Computed values

formula; case; theory; remark; formation energy (against H2O(g), CH4(g) and H2(g)) [eV]
COOH_ad on the ruthenium (0001) facet already bearing Cp ligands at a surface density of 1.3 nm⁻²; supercell area of 1.59 nm²; optB88-vdW//rev-vdW-DF2; the same calculation in rev-vdW-DF2 missed its lab check on clean surfaces; 0.83